Computed values

Calculations on rutile TiO<sub>2</sub> codoped with 1 Sc_Ti and 1 Cl_O per 16 f.u. (lowest-energy arrangement identified, zero stress, space group Cm (No. 8), axes of the ideal rutile cell with a ≤ b) with DFT (LDA) (remark: not checked against measurements; the rutile cell can't hold a distortion that may lower it; undoped rutile TiO2 comes out much too soft; includes local shifts around the defects) yield a mean polar displacement of Ti along a of 0.060 Å, a mean polar displacement of Ti along b of 0.060 Å and a mean polar displacement of Ti along c of 0.008 Å.
Calculations on a nickel atom occupying a magnesium lattice site (Ni<sub>Mg</sub>) in cubic Zn<sub>3</sub>MgSe<sub>4</sub> (space group No. 215) (ordered alloy) with DFT (r2SCAN) yield a unpaired electrons (charge +1) of 3, a unpaired electrons (charge 0) of 2, a unpaired electrons (charge -1) of 1, a local moment on the Ni atom (charge +1, in its PAW sphere) of 1.50 μB, a local moment on the Ni atom (charge 0, in its PAW sphere) of 1.45 μB and a local moment on the Ni atom (charge -1, in its PAW sphere) of 0.90 μB.
With DFT (r2SCAN), we obtain for a Ta atom (bonded to 5 N at 2.21 to 2.26 Å and 1 Ta at 2.87 Å; 3.0 Å from the defect's centre; 2.1 Å into the electrode from the electrode's outer plane) at O on N's site (0.9 Å outside the electrode's outer plane) in a stack of amorphous HfO2 between TaN(001) electrodes with 4.8 more O per nm² (remark: one small model of the interface; the stack has a lower, rebuilt form) a Bader charge of Ta (ground state) of 1.44 e.
With DD-PBE0 on HSE06 geometries, we obtain for a strontium atom occupying a hafnium lattice site (Sr<sub>Hf</sub>) in monoclinic hafnia (space group No. 14) (charge -1, spin 1/2, about C1 symmetry, nucleus: Sr with 7 O at 2.28 to 2.48 Å, part of the defect, 2.38 Å from the atom with the most spin) (remark: this charge is never the stable one) a quadrupole coupling eQVzz/h of ⁸⁷Sr of 78.2 MHz and a net spin on the atom (in its Voronoi cell) of 0.018 electrons.
Calculations on the reaction Mo(CH2CHCH2)Cp(CO)2* → Mo(cyclo[CCHCHCHCH])(CH2CHCH2)(CO)2* + H* on Mo(321) precovered with 1.8 CH2CHCH2 per nm² (simulation cell of 1.67 nm² in the surface plane) with harmonic transition-state theory on optB88-vdW//rev-vdW-DF2 (remark: the same calculation in rev-vdW-DF2 missed its lab check on clean surfaces' barriers; the layer rearranges into a higher form than its reference, and a lower one may exist; the search may have missed a lower arrangement of the layer; may be too fast, as any rise to the separated fragments isn't counted) yield a log10 of the reaction probability per collision from the gas (300 °C, if the layer doesn't block it) of 0.0.
With rev-vdW-DF2, we obtain for atomic iodine on the Si-terminated (011) surface of PtSi (lattice axes b < a < c), precovered with 3.8 CH<sub>3</sub> per nm² (simulation cell of 1.58 nm² in the surface plane) a net Bader charge on the adsorbate of -0.45 e, a work function change on adsorption of 0.14 eV and a highest harmonic wavenumber of the adsorbate of 127 cm-1.
With ωB97M-V/C-PCM//B3LYP-D4, we obtain for Si(CH<sub>2</sub>CH<sub>2</sub>CF<sub>3</sub>)(CH<sub>3</sub>)<sub>2</sub>-OSiH<sub>3</sub> (cluster model of a silylated oxide or low-k film) undergoing Si-O bond cleavage by HF in water (associative pathway, 3 additional explicit waters, etchant concentration 1 mol/L) (remark: this method missed its lab check; in ωB97M-V/SMD it lies below a neighboring minimum, so is no barrier from that side) a Gibbs energy of the first transition state relative to the separated reactants (Si-F forms and 2 H transfers, 25 °C) of 118.1 kJ/mol and a Gibbs energy of the second transition state relative to the separated reactants (Si-O breaks and 2 H transfers, 25 °C) of 116.8 kJ/mol.
Calculations on (10-10) cleavage through a layer of substitutional Re on Ta sites in hexagonal TaN (tantalum nitride) (space group No. 187) (WC structure type, 2.95 Re/nm² = 1 per 4 primitive 2D cells, no net cell charge, interplanar spacing at the cut 1.70 Å, terminations N and Ta on the two faces) with r²SCAN+rVV10 on r²SCAN geometries (remark: not checked against measurements; r2SCAN probably overstates the clean faces' magnetism) yield a change in the rigid work of separation per Re atom (from the pure crystal's) of -2.59 eV, a peak traction (in rigid separation, estimated at r2SCAN's peak opening) of 54.5 GPa and a relative change in the peak traction (from the pure crystal's, estimated at r2SCAN's peak opening) of -16.1 %.